{"formula": "hexafluoroacetylacetone (enol form) adsorbed on clean GaN(10-10)", "case": "coverage 1.01 per nm², intact", "xc": "r2SCAN+rVV10", "remark": "at best metastable, as a reacted form is lower in r2SCAN+rVV10", "shortest adsorbate–surface C–Ga distance [Å]": 2.13, "shortest adsorbate–surface O–Ga distance [Å]": 1.97, "shortest adsorbate–surface C–N distance [Å]": 1.53, "min. d(H···N), H-bond with the adsorbed molecule's O-H as the donor [Å]": 1.52}